[optB88-vdW//rev-vdW-DF2] surface-bound Rh(CF3C(O)CC(CF3)O) on rhodium (211) (remark: the same calculation in rev-vdW-DF2 missed its lab check): formation energy referenced to solid Rh and gas-phase H2O, CH4, HF and H2 = 8.63 eV
[RPBE//rev-vdW-DF2] AlH(CH3) on Al/Ni-terminated NiAl(110) with 7.5 preadsorbed Cl atoms/nm², 0.94 nm² cell (remark: the same calculation in rev-vdW-DF2 missed its lab check on clean surfaces): E_form (ref. Al(s), CH4(g)) = -0.27 eV, ΔE_ads relative to the clean surface (positive = weaker adsorption) = -0.16 eV
[r2SCAN+rVV10//rev-vdW-DF2] Rh(PF3) adsorbed on the Al/Rh termination of RhAl(110) (remark: the same calculation in rev-vdW-DF2 missed its lab check): E_form using solid Rh and HF, PH3 and H2 gases as references = -2.46 eV
[r2SCAN+rVV10//rev-vdW-DF2] CH3N adsorbed on the Al/Co termination of CoAl(110) (remark: the same calculation in rev-vdW-DF2 missed its lab check; the slab's lower magnetic state isn't used): formation energy relative to CH4(g), NH3(g) and H2(g) = 0.34 eV
[r²SCAN] interstitial O in a non-crystalline In-Ga-Zn mixed oxide (In:Ga:Zn = 1:2:1 by moles of metal), at a site where it rests at charge 0 as a peroxide ion, with O bonded to Ga at 1.89 Å, Zn at 2.09 Å, and O bonded to Zn at 2.03 Å, In at 2.16 Å, Fermi level at the conduction band minimum, against ½O2 (remark: a learned potential made the glass; not checked against measurements, and a related check on crystals missed; one site in one model): formation energy in charge state 0 = 0.70 eV, formation energy in charge state -2 = -1.28 eV
[rev-vdW-DF2] CuO(iPr-amd) adsorbed on Cu(111), iPr-amd: N,N'-diisopropylacetamidinate (remark: this method missed its lab check): formation energy referenced to solid Cu and gas-phase CH4, NH3, H2O and H2 = 6.84 eV
[HSE06 (relaxed in HSE06)] fluorine interstitial defect in a-In-Zn-O, In/Zn = 1/1, at a site where it rests at charge -1 as a fluoride ion, with F bonded to Zn at 2.04 Å, Zn at 2.09 Å, In at 2.16 Å, Fermi level at the conduction band minimum, against ½F2 (remark: a learned potential made the glass; not checked against measurements; one site in one model; includes a lasting rearrangement of the glass): formation energy in charge state -1 = -2.98 eV
[r²SCAN] O-site N in amorphous Ga-Zn mixed oxide ([Ga]:[Zn] = 1:5), at an O site originally bonded to Ga at 1.80 Å, Ga at 1.82 Å, Zn at 1.96 Å, Fermi level at the conduction band minimum, against ½N2 and ½O2 (remark: a learned potential made the glass; not checked against measurements, and a related check on crystals missed; one site in one model; includes a lasting rearrangement of the glass; the holes would rather be in the valence band): formation energy in charge state +1 = 6.01 eV
[optB88-vdW//rev-vdW-DF2] C adatom on Mo(111) (remark: the same calculation in rev-vdW-DF2 missed its lab check): formation energy (reference species: CH4(g), H2(g)) = 1.20 eV
[DD-PBE0] amorphous InGaZnO4 containing an O_i defect, at a site where it rests at charge 0 as a peroxide ion, with O bonded to In at 2.22 Å, and O bonded to Ga at 1.92 Å, Ga at 2.08 Å, In at 2.39 Å, Fermi level at the conduction band minimum, against ½O2 (remark: a learned potential made the glass; not checked against measurements, and a related check on crystals missed; one site in one model): formation energy in charge state 0 = 1.34 eV
[DD-PBE0] substitutional N at the O site in a-InGaZnO with In:Ga:Zn = 1:4:1, at an O site originally bonded to Ga at 1.83 Å, Ga at 1.87 Å, In at 2.25 Å, Fermi level at the conduction band minimum, against ½N2 and ½O2 (remark: a learned potential made the glass; not checked against measurements, and a related check on crystals missed; a single hole may be bound too weakly; one site in one model): formation energy in charge state 0 = 4.60 eV
[rev-vdW-DF2] Mo(cyclo[CCHCHCHCH]) adsorbed on Si-terminated Mo3Si(110) (remark: this method missed its lab check): formation energy with Mo(s), CH4(g) and H2(g) as reference states = 4.87 eV
[DD-PBE0] substitutional F at the O site in a-InGaZnO with In:Ga:Zn = 1:3:2, at an O site originally bonded to Ga at 1.86 Å, Ga at 1.89 Å, In at 2.19 Å, Fermi level at the conduction band minimum, against ½F2 and ½O2 (remark: a learned potential made the glass; not checked against measurements; one site in one model): formation energy in charge state +1 = 0.27 eV
[HISS] chlorine interstitial defect in a-In-Ga-O, In/Ga = 1/5, at a site where it rests at charge -1 as a chloride ion, with Cl bonded to Ga at 2.38 Å, In at 2.70 Å, Fermi level at the conduction band minimum, against ½Cl2 (remark: a learned potential made the glass; not checked against measurements; one site in one model): formation energy in charge state -1 = -1.36 eV
[HSE06 (relaxed in HSE06)] water molecule taken up intact or as two OH groups by an amorphous oxide of indium, gallium and zinc in the atomic ratio 10:1:1, at a site beside a void where it rests at charge 0 as two hydroxyls, with O bonded to In at 2.24 Å, In at 2.24 Å, In at 2.25 Å, and O bonded to Zn at 1.95 Å, In at 2.15 Å, Fermi level at the conduction band minimum, against water vapour (remark: a learned potential made the glass; not checked against measurements, and a related check on crystals missed; without dispersion; one site in one model): formation energy in charge state 0 = -1.44 eV
[r2SCAN+rVV10//rev-vdW-DF2] N(CH3)2 adsorbed on Si-terminated PtSi(011) (axes b < a < c) (remark: the same calculation in rev-vdW-DF2 missed its lab check): formation energy relative to CH4(g), NH3(g) and H2(g) = 0.50 eV
[RPBE//rev-vdW-DF2] cyclic C(CHC)CHCHCHCHCH adsorbed on the Ru(10-11) surface (remark: the same calculation in rev-vdW-DF2 missed its lab check): formation energy (reference species: CH4(g), H2(g)) = 8.65 eV
[optB88-vdW//rev-vdW-DF2] SiH2OC(CH3)(CHC(CH3)(O)) adsorbed on Ru/Si-terminated CsCl-type RuSi(110) (remark: the same calculation in rev-vdW-DF2 missed its lab check): formation energy relative to CH4(g), H2O(g), SiH4(g) and H2(g) = 2.99 eV
[HSE06+D3(BJ)] interstitial H near the interface of amorphous HfO2 on monolayer WSe2, 0.4 Å into the monolayer WSe2 from interface 1, bonded to 1 O at charge +1, bonded to 1 Hf at charge -1, Fermi level at the VBM of monolayer WSe2, against H2 molecules (remark: one site in one model; not checked against measurements): defect formation energy in charge state 0 = 1.91 eV
[RPBE//rev-vdW-DF2] SiF3 adsorbed on Si/Ti-terminated C54-TiSi2(131) (axes a < b < c) (remark: the same calculation in rev-vdW-DF2 missed its lab check): formation energy relative to HF(g), SiH4(g) and H2(g) = -4.10 eV
[RPBE//rev-vdW-DF2] Hf(HBr)NBr3 adsorbed on Hf/N-terminated HfN(100) (remark: the same calculation in rev-vdW-DF2 missed its lab check; the program warned about an electronic state): E_form using solid Hf and HBr, NH3 and H2 gases as references = -6.90 eV
[optB88-vdW//rev-vdW-DF2] CHCNC adsorbed on Al/Ir-terminated IrAl(110) (remark: the same calculation in rev-vdW-DF2 missed its lab check): formation energy relative to CH4(g), NH3(g) and H2(g) = 5.44 eV
[optB88-vdW//rev-vdW-DF2] Mo(CH3C(CH2)(CH3)N) adsorbed on Mo/N-terminated β-Mo2N(001) (remark: the same calculation in rev-vdW-DF2 missed its lab check): E_form using solid Mo and CH4, NH3 and H2 gases as references = 3.40 eV
[r2SCAN+rVV10//rev-vdW-DF2] Ti(CH2)(CH3)Cp2 adsorbed on Si-terminated TiSi(210) (axes b < c < a) (remark: the same calculation in rev-vdW-DF2 missed its lab check): formation energy with Ti(s), CH4(g) and H2(g) as reference states = 11.48 eV
[HISS] amorphous In-Ga-O (In:Ga = 3:1) containing one interstitial O2 molecule, at a site beside a void where it rests at charge 0 as a triplet O2 molecule, with O bonded to no metal, and O bonded to no metal, Fermi level at the conduction band minimum, against O2 gas (remark: a learned potential made the glass; not checked against measurements, and a related check on crystals missed; without dispersion; one site in one model): formation energy in charge state 0 = 1.22 eV, formation energy in charge state -1 = -0.02 eV, formation energy in charge state -2 = -0.64 eV
[RPBE//rev-vdW-DF2] CH3C(O)CC(CH)O/Ir(211) (remark: the same calculation in rev-vdW-DF2 missed its lab check): formation energy relative to CH4(g), H2O(g) and H2(g) = 7.24 eV
[r²SCAN] interstitial O in a non-crystalline In-Ga-Zn mixed oxide (In:Ga:Zn = 5:1:3 by moles of metal), at a site where it rests at charge 0 as a peroxide ion, with O bonded to Ga at 2.03 Å, Zn at 2.14 Å, In at 2.37 Å, and O bonded to Zn at 2.13 Å, Zn at 2.21 Å, In at 2.31 Å, Fermi level at the conduction band minimum, against ½O2 (remark: a learned potential made the glass; not checked against measurements, and a related check on crystals missed; one site in one model): formation energy in charge state 0 = 0.46 eV, formation energy in charge state -2 = -0.54 eV
[rev-vdW-DF2] Co(iPr-amd) adsorbed on Co(0001), iPr-amd: N,N'-diisopropylacetamidinate (remark: this method missed its lab check): E_form using solid Co and CH4, NH3 and H2 gases as references = 6.31 eV
[r2SCAN+rVV10//rev-vdW-DF2] SiCH3 on Co/Si-terminated CoSi(100) with 7.7 preadsorbed O atoms/nm², 1.17 nm² cell (remark: the same calculation in rev-vdW-DF2 missed its lab check on clean surfaces; the surface itself rearranges; the energy of spin polarization is rev-vdW-DF2's; the layer rearranges into a lower form than its reference; the slab's lower magnetic state isn't used): formation energy relative to CH4(g), SiH4(g) and H2(g) = -0.72 eV, ΔE_ads relative to the clean surface (positive = weaker adsorption) = -0.31 eV
[optB88-vdW//rev-vdW-DF2] CH3C(CH3)NC adsorbed on Ni/Si-terminated NiSi(111) (remark: the same calculation in rev-vdW-DF2 missed its lab check): formation energy relative to CH4(g), NH3(g) and H2(g) = 3.58 eV
[HSE] H interstitial near the amorphous Al2O3/amorphous In3GaZn2O8 interface, 3.3 Å into the amorphous In3GaZn2O8 from interface 2, bonded to 1 O at charge +1, bonded to 1 In + 1 Zn at charge -1, Fermi level at the VBM of amorphous In3GaZn2O8, against H2 molecules (remark: one site in one model; not checked against measurements): defect formation energy in charge state +1 = -2.62 eV, defect formation energy in charge state -1 = 2.85 eV
[RPBE//rev-vdW-DF2] CH3CHC on Al-terminated Al3Ti(110) (remark: the same calculation in rev-vdW-DF2 missed its lab check): formation energy (reference species: CH4(g), H2(g)) = 3.84 eV